DFT results

time-dependent LDA run on tetragonal RhIrBeB2 in P4/nmm, #129 finished: position of the main maximum of −Im(1/ε) in TD-DFT = 26.9 eV
time-dependent LDA run on BaOsCl6 in R-3m finished: position of the main maximum of −Im(1/ε) in TD-DFT = 23.7 eV
time-dependent LDA run on rhombohedral RaSeCl6 in R-3m, #166 finished: position of the main maximum of −Im(1/ε) in TD-DFT = 22.9 eV
time-dependent LDA run on trigonal Li2MgS2 in P-3m1, #164 finished: position of the main maximum of −Im(1/ε) in TD-DFT = 17.4 eV
time-dependent r²SCAN run on tetragonal UW4C4 in P4/m, #83 finished: position of the main maximum of −Im(1/ε) in TD-DFT = 27.9 eV
time-dependent r²SCAN run on cubic ZrRu3B in Pm-3m, #221 finished: position of the main maximum of −Im(1/ε) in TD-DFT = 23.5 eV
time-dependent r²SCAN run on tetragonal Tc2Al in I4/mmm, #139 finished: position of the main maximum of −Im(1/ε) in TD-DFT = 24.9 eV
time-dependent LDA run on orthorhombic MoAl3B8 in Fmmm, #69 finished: position of the main maximum of −Im(1/ε) in TD-DFT = 22.9 eV
time-dependent r²SCAN run on W2ReOs4SiB2 in P4/mbm finished: position of the main maximum of −Im(1/ε) in TD-DFT = 28.3 eV
time-dependent r²SCAN run on trigonal NiCu5Al6 in P-3m1, #164 finished: position of the main maximum of −Im(1/ε) in TD-DFT = 18.1 eV
time-dependent LDA run on orthorhombic MoTc3Al2B4 in Amm2, #38 finished: position of the main maximum of −Im(1/ε) in TD-DFT = 24.5 eV
time-dependent LDA run on tetragonal V3Tc2 in P4/mmm, #123 finished: position of the main maximum of −Im(1/ε) in TD-DFT = 25.4 eV
time-dependent r²SCAN run on orthorhombic NbOsSi in Pnma, #62 finished: position of the main maximum of −Im(1/ε) in TD-DFT = 23.3 eV
time-dependent r²SCAN run on rocksalt TiC in Fm-3m, #225 finished: position of the main maximum of −Im(1/ε) in TD-DFT = 23.8 eV
time-dependent r²SCAN run on Li3OCl in Pm-3m finished: position of the main maximum of −Im(1/ε) in TD-DFT = 21.5 eV
time-dependent LDA run on ScMnB4 in Cmmm finished: position of the main maximum of −Im(1/ε) in TD-DFT = 22.7 eV